Calculated properties

[r2SCAN+U] franklinite (ZnFe2O4): distance between the nearest zinc and oxygen atoms = 1.98 Å, distance between the nearest iron and oxygen atoms = 2.03 Å
[r2SCAN+U+rVV10] MnOs2F12 (No. 2): distance between the nearest osmium and fluorine atoms = 1.84 Å, distance between the nearest manganese and fluorine atoms = 2.09 Å
[r2SCAN+U] Sr4Fe4O11 (Cmmm): distance between the nearest iron and oxygen atoms = 1.86 Å, distance between the nearest strontium and oxygen atoms = 2.52 Å
[r2SCAN] rhombohedral Cr2S3: distance between the nearest chromium and sulfur atoms = 2.39 Å
[r2SCAN+U] In2VO5 (No. 33): distance between the nearest vanadium and oxygen atoms = 1.74 Å, distance between the nearest indium and oxygen atoms = 2.11 Å
[r2SCAN] GeSi7O16 (No. 152): distance between the nearest silicon and oxygen atoms = 1.61 Å, distance between the nearest germanium and oxygen atoms = 1.73 Å
[r2SCAN] SrTeO3 (No. 14): distance between the nearest tellurium and oxygen atoms = 1.86 Å, distance between the nearest strontium and oxygen atoms = 2.53 Å
[r2SCAN+rVV10] MnGeTe4 (No. 10): distance between the nearest manganese and tellurium atoms = 2.69 Å, distance between the nearest germanium and tellurium atoms = 2.80 Å
[r2SCAN] GdCuO2 (R-3m): distance between the nearest copper and oxygen atoms = 1.80 Å, distance between the nearest gadolinium and oxygen atoms = 2.33 Å
[r2SCAN] Cu2CoGeS4 (I-42m): distance between the nearest germanium and sulfur atoms = 2.26 Å, distance between the nearest copper and sulfur atoms = 2.27 Å, distance between the nearest cobalt and sulfur atoms = 2.29 Å
[r2SCAN+rVV10] GeSb4S7 (No. 11): distance between the nearest germanium and sulfur atoms = 2.42 Å, distance between the nearest antimony and sulfur atoms = 2.46 Å
[r2SCAN] Pb2ZrTiO6 (No. 160): distance between the nearest titanium and oxygen atoms = 1.89 Å, distance between the nearest zirconium and oxygen atoms = 2.01 Å, distance between the nearest lead and oxygen atoms = 2.44 Å
[r2SCAN+U] Ba2CoSi2O7 (No. 113): distance between the nearest silicon and oxygen atoms = 1.60 Å, distance between the nearest cobalt and oxygen atoms = 1.99 Å, distance between the nearest barium and oxygen atoms = 2.66 Å
[r2SCAN+rVV10] Na2TeCl6 (No. 148): distance between the nearest tellurium and chlorine atoms = 2.56 Å, distance between the nearest sodium and chlorine atoms = 2.78 Å
[r2SCAN] BaSr5O6 (No. 12): distance between the nearest strontium and oxygen atoms = 2.53 Å, distance between the nearest barium and oxygen atoms = 2.69 Å
[r2SCAN] CuAu-ordered CuInS2: distance between the nearest copper and sulfur atoms = 2.31 Å, distance between the nearest indium and sulfur atoms = 2.49 Å
[r2SCAN+rVV10] S8O (No. 29): distance between the nearest sulfur and oxygen atoms = 1.48 Å, nearest-neighbour spacing d(S–S) = 2.00 Å
[r2SCAN+rVV10] SbTe (No. 164): nearest-neighbour spacing d(Sb–Sb) = 2.92 Å, distance between the nearest antimony and tellurium atoms = 3.00 Å
[r2SCAN] Au2Ge (No. 60): distance between the nearest gold and germanium atoms = 2.58 Å
[r2SCAN+rVV10] Hg2(H4TeO6)(H6TeO6)·2H2O (No. 2): distance between the nearest hydrogen and oxygen atoms = 0.97 Å, distance between the nearest tellurium and oxygen atoms = 1.87 Å, distance between the nearest mercury and oxygen atoms = 2.15 Å
[r2SCAN+rVV10] BaCaCuAl (No. 160): distance between the nearest copper and aluminum atoms = 2.51 Å, distance between the nearest calcium and copper atoms = 3.11 Å, distance between the nearest barium and aluminum atoms = 3.45 Å
[r2SCAN+rVV10] Sc5AsTe5 (No. 12): distance between the nearest scandium and arsenic atoms = 2.68 Å, distance between the nearest scandium and tellurium atoms = 2.85 Å
[r2SCAN+U] BaCoO2 (No. 152): distance between the nearest cobalt and oxygen atoms = 1.93 Å, distance between the nearest barium and oxygen atoms = 2.67 Å
[r2SCAN+rVV10] In2ZrNb2S6 (No. 155): distance between the nearest niobium and sulfur atoms = 2.49 Å, distance between the nearest zirconium and sulfur atoms = 2.57 Å, distance between the nearest indium and sulfur atoms = 2.86 Å